{"formula": "PdTe2", "sg": "P-3m1", "case": "(11-20) slab, d_slab = 6.1 Å", "experimental value": "bulk PdTe2 (C6, P-3m1): band gap = 0 eV (a metal, no gap)", "xc": "PBE", "calculated E_g [eV]": 0.00}
{"formula": "Cr2VSeSTe4", "case": "2D slab", "xc": "r2SCAN", "remark": "not the ground state; doubtful", "work function [eV]": 4.99}
{"formula": "Hg3Li", "sg": "P6_3/mmc", "xc": "PBEsol", "volume [A^3/atom]": 20.2}
{"formula": "hcp Fe", "case": "(0001) slab, d_slab = 21.1 Å", "xc": "r2SCAN", "remark": "doubtful", "electronic density of states near the Fermi level (within about 0.2 eV) [states/eV per atom]": 1.290}
{"formula": "ZrTi4N5", "sg": "C2/m", "xc": "PBEsol", "volume [A^3/atom]": 9.8}
{"formula": "ZrTiN2", "sg": "P4/mmm", "case": "(110) surface, 8.8 Å film", "xc": "PET-OMat-S (machine-learned potential)", "γ_surf [J/m²]": 1.04}
{"formula": "GeSiO4", "sg": "Cmmm", "case": "neutral O vacancy (next to 2 Ge and 1 Si), 24-atom cell, from the pure elements", "xc": "AM05", "remark": "doubtful: it includes the strain energy of another functional's geometry", "energy of formation [eV]": 4.34}
{"formula": "Mo2WC3", "sg": "P-6m2", "xc": "LDA", "electronic density of states near the Fermi level (within about 0.2 eV) [states/eV per atom]": 0.190, "G_VRH [GPa]": 277.0, "E_Hill [GPa]": 675.0, "elastic tensor component C11 [GPa]": 701.7, "elastic tensor component C12 [GPa]": 240.1, "elastic tensor component C13 [GPa]": 194.4}